First-principles data

TiSi2(001) [Fddd] grown on monoclinic Ta2O5(100) by r2SCAN+rVV10 (remark: this method failed a lab check: work of separation) → work of separation 1.43 J/m²
anti-ThCr2Si2-type La2BiO2(101) grown on orthorhombic La2TiO5(100) by r2SCAN+rVV10 (remark: this method failed a lab check: work of separation) → work of separation 1.24 J/m²
cubic CdSe(100) on top of cubic GaSb(100), fit 2 by HSE → valence offset (film less substrate) -1.22 eV
monoclinic HgCdO2(100) grown on stannite-type Cu2CdSnTe4(101) by r2SCAN+rVV10 → work of separation 0.72 J/m², shortest distance across 2.03 Å, interface dipole -0.19 eV
fcc Ni(100) grown on rhombohedral AlF3(01-12) by r2SCAN+rVV10 → shortest distance across 1.99 Å, interface dipole 0.08 eV
V(110)/rutile-structured TiO2(100) stack by r2SCAN+rVV10 → spacing 1.24 Å
tetragonal CdZnTe2(100) [zincblende (110)] grown on cubic LaAlO3(110) by r2SCAN+rVV10 → work of separation 0.53 J/m², shortest distance across 1.91 Å, interface dipole 0.74 eV
InxAl1−xAs (x = 0.6875)/InxGa1−xP (x = 0.875) heterojunction on a (001) InP substrate by HSE06 + spin-orbit coupling → electron barrier from the first layer into the second 0.047 eV, hole barrier from the first layer into the second 0.295 eV, calculated first layer's gap 1.003 eV, calculated second layer's gap 1.345 eV
amorphous Lu0.9Ca0.1O1.45 on 4H-SiC by r2SCAN with hybrid band edges (remark: a learned potential made the glass; this method failed a lab check: barrier for electrons) → electron barrier -0.227 eV
Ni(111) on TaN-ended TaN(11−21) (ε-TaN structure) by r2SCAN+rVV10 → work of separation 3.38 J/m², work of adhesion (at most twice the metal's surface energy) 3.38 J/m², contact angle 68 degrees, spacing 1.93 Å
film of trigonal Ni2In3(01-11) on half-Heusler TmNiSb(110) by r2SCAN+rVV10 with HSE06 band edges (remark: this method failed a lab check: a barrier's change between two metals on one substrate; 4f levels left out) → electron barrier 0.13 eV, hole barrier 0.26 eV
A15 Nb3Au(111) grown on rhombohedral Bi2Te3(0001) by r2SCAN+rVV10 (remark: this method failed a lab check: work of separation) → work of separation 2.18 J/m²